Computed values

## diamond-cubic Ge (Fd-3m), B on Ge's site next to P on Ge's site
HSE results
binding energy of the complex for EF at the VBM (energy released on pairing): 0.20 eV
binding energy of the complex for EF at midgap (energy released on pairing): 0.20 eV
binding energy of the complex for EF at the CBM (energy released on pairing): 0.20 eV
binding energy of the complex for neutral defects (energy released on pairing): 0.95 eV

## HfZrO4 (Pc), F(O)–V(Hf) complex, chemically ordered alloy
r²SCAN results
remark: F_O–v_Hf can rearrange into a lower defect; v_Hf can rearrange into a lower defect
binding energy of the complex for (F(O)–V(Hf))^{3-} formed from F(O)^{+} + V(Hf)^{4-} (energy released on pairing): 1.52 eV

## hafnon (HfSiO4), F(O)–V(Hf) complex
r²SCAN results
remark: the host may rearrange around F_O–v_Hf(+1)
binding energy of the complex for (F(O)–V(Hf))^{+} formed from F(O)^{+} + V(Hf)^{0} (energy released on pairing): 1.41 eV

## 2H-WSe2, V(W)–V(W) complex
r²SCAN results
binding energy of the complex for (V(W)–V(W))^{0} formed from V(W)^{0} + V(W)^{0} (energy released on pairing): 2.25 eV
binding energy of the complex for (V(W)–V(W))^{2-} formed from V(W)^{-} + V(W)^{-} (energy released on pairing): 1.76 eV

## wurtzite GaN (P6_3mc), Fe(Ga)–Ge(Ga) complex
HSE results
binding energy of the complex for (Fe(Ga)–Ge(Ga))^{+} formed from Fe(Ga)^{0} + Ge(Ga)^{+} (energy released on pairing): 0.01 eV
binding energy of the complex for (Fe(Ga)–Ge(Ga))^{0} formed from Fe(Ga)^{-} + Ge(Ga)^{+} (energy released on pairing): 0.55 eV

## baddeleyite-type HfO2, V(Hf)–V(O) complex
r²SCAN results
remark: the host may rearrange around v_Hf–v_O(+1); the host may rearrange around v_Hf(-1)
binding energy of the complex for (V(Hf)–V(O))^{+} formed from V(Hf)^{-} + V(O)^{2+} (energy released on pairing): 1.90 eV

## cubic GaAs, V(Ga)–Li(i) complex
r²SCAN results
remark: the atom fills the vacancy; v_Ga can rearrange into a lower defect
binding energy of the complex for (V(Ga)–Li(i))^{2-} formed from V(Ga)^{3-} + Li(i)^{+} (energy released on pairing): 2.26 eV

## zinc-blende InP (F-43m), Be on In's site next to S on P's site
HSE results
binding energy of the complex for EF at the VBM (energy released on pairing): 0.35 eV
binding energy of the complex for EF at midgap (energy released on pairing): 0.35 eV
binding energy of the complex for EF at the CBM (energy released on pairing): 0.35 eV
binding energy of the complex for neutral defects (energy released on pairing): 1.71 eV

## bixbyite In2O3 (Ia-3), Mg(In)–Si(In) complex
PBE0 results
binding energy of the complex for (Mg(In)–Si(In))^{+} formed from Mg(In)^{0} + Si(In)^{+} (energy released on pairing): 0.69 eV
binding energy of the complex for (Mg(In)–Si(In))^{0} formed from Mg(In)^{-} + Si(In)^{+} (energy released on pairing): 0.46 eV

## 4H-SiC, Ga(Si)–N(C) complex
r²SCAN results
binding energy of the complex for (Ga(Si)–N(C))^{0} formed from Ga(Si)^{-} + N(C)^{+} (energy released on pairing): 0.94 eV

## 2H-AlN, Ca(Al)–V(Al) complex
r²SCAN results
remark: Ca_Al–v_Al(+1) can rearrange into a lower defect; the host may rearrange around Ca_Al–v_Al(+1); Ca_Al–v_Al can rearrange into a lower defect; v_Al can rearrange into a lower defect
binding energy of the complex for (Ca(Al)–V(Al))^{+} formed from Ca(Al)^{0} + V(Al)^{+} (energy released on pairing): 1.39 eV

## monoclinic ZrO2, N(O)–F(i) complex
HSE results
remark: N_O–F_i(0) can rearrange into a lower defect; N_O–F_i can rearrange into a lower defect; the host may rearrange around F_i(0); F_i can rearrange into a lower defect
binding energy of the complex for neutral defects (energy released on pairing): 2.01 eV